Calculated properties

Task: estimate the BLYP result for InRuZr6Si (space group P-6).
Answer: theoretical band gap 0.00 eV

Q: What does HSE06 hybrid DFT give for a (10-10)-oriented surface of tantalum arsenide (space group P6_3/mmc) (slab thickness = 11.6 Å)?
A: The theoretical band gap is 0.00 eV.

Q: What does r2SCAN+D3(BJ) give for a (010)-oriented surface of CdCu2GeSSe3 (space group Cm) (slab thickness = 8.0 Å)?
A: The theoretical band gap is 1.40 eV.

Q: What does HISS give for a (001)-oriented surface of Cu3Ag4 (space group C2/m) (slab thickness = 7.5 Å)?
A: The theoretical band gap is 0.00 eV.

Q: What does AM05 give for Bi2GaZr3TaHf2 (space group Amm2)?
A: The theoretical band gap is 0.00 eV.

Q: What does HSE12 give for VSe2H (space group R3m)?
A: The theoretical band gap is 1.55 eV.

Q: What does WC give for a (10-11)-oriented film of Cr6Ta7 (≈8 Å thick, Cr → Fe substitution at the outermost Cr sites)?
A: The theoretical band gap is 0.00 eV.

Q: What does DFT (PBEsol) give for a (110)-oriented surface of Ge3C2 (space group Imm2) (slab thickness = 8.1 Å) (remark: doubtful: the gap is so narrow that the bands may be crossed or inverted)?
A: The theoretical band gap is 0.03 eV.